DFT results

- YZr₂N (Cmmm, no. 65): r2SCAN magnetization M 0.00 μ_B/atom